DFT results

An Al atom (bonded to 3 Cl, and to 2 O of the surface) of intact adsorbed AlCl3 on clean amorphous InGaZnO4 (coverage 0.86 × 10¹⁴ cm⁻²) was studied in r2SCAN+rVV10 (remark: one small patch, and a learned potential made the glass), where its shortest bond length Al-Cl equals 2.16 Å, its longest bond length Al-Cl equals 2.43 Å, its shortest bond length Al-O (to the surface) equals 1.82 Å, its longest bond length Al-O (to the surface) equals 1.85 Å and its height above the adsorbate-free surface's top heavy atom equals 0.0 Å.